Simulation summary

ωB97M-V/SMD//B3LYP-D4 run on aqueous cleavage of the Al-O bond of Al(OH)2(H2O)-OSi(OH)3 (a cluster model of a silicate of Al) by acetic acid, 3 further explicit waters, etchant at 1 mol/L, a path on which the metal first binds the new group (remark: this method missed its lab check; includes the metal's uptake of water; the metal may hold too few waters; forms with a further bridge, which can be much lower, were left out) finished: electronic energy of the product complex relative to the separated reactants = -65.6 kJ/mol
ωB97M-V/SMD//B3LYP-D4 run on aqueous cleavage of the Ge-O bond of Ge(OH)3-OH by H2O2 (keeping its O-O bond), 3 further explicit waters, etchant at 1 mol/L, associative path (remark: this method missed its lab check) finished: electronic energy of the product complex relative to the separated reactants = -33.3 kJ/mol
ωB97M-V/SMD//B3LYP-D4 run on aqueous cleavage of the Si-N bond of Si(NH2)2-NH in the ring Si(NH2)2NH(SiH2NH)2 (a cluster model of silicon nitride) by water, 3 further explicit waters, in pure water, associative path (remark: this method missed its lab check) finished: electronic energy of the product complex relative to the separated reactants = -108.3 kJ/mol
ωB97M-V/SMD//B3LYP-D4 run on Si-N bond scission by aqueous HF in Si(OH)3-NHSiF3 (a model cluster for Si3N4), 3 further explicit waters, etchant at 1 mol/L, associative path (remark: this method missed its lab check) finished: electronic energy of the product complex relative to the separated reactants = -86.8 kJ/mol